DFT results

Ba2Ga2Ir (R-3m, no. 166) | r2SCAN+rVV10 | mean Bader charge (Ba) 0.79 e | mean Bader charge (Ir) -1.52 e | mean Bader charge (Ga) -0.03 e
C13H22SSi2 (P-1, no. 2) | r2SCAN+rVV10 | mean Bader charge (H) 0.02 e
C12H10CoN4O6V2 (P-1) | r2SCAN+rVV10 | mean Bader charge (Co) 1.44 e | mean Bader charge (V) 2.25 e | mean Bader charge (C) 0.36 e | mean Bader charge (O) -1.02 e | mean Bader charge (N) -1.34 e | mean Bader charge (H) 0.12 e
C14H8AgN3O3 (P-1, no. 2) | r2SCAN+rVV10 | mean Bader charge (H) 0.08 e
Cs2F6MgRb (Fm-3m, no. 225) | r²SCAN | mean Bader charge (Cs) 0.93 e | mean Bader charge (Rb) 0.89 e | mean Bader charge (Mg) 1.79 e | mean Bader charge (F) -0.76 e
BiLa6Se4 (Cmcm, no. 63) | r2SCAN+rVV10 | mean Bader charge (La) 1.33 e | mean Bader charge (Bi) -1.85 e | mean Bader charge (Se) -1.54 e
Ba3Mg4In2 (C2/m) | r²SCAN | mean Bader charge (Mg) 0.28 e
Al20FeU2 (I-42m, no. 121) | r²SCAN | mean Bader charge (Fe) -6.42 e | mean Bader charge (Al) 0.26 e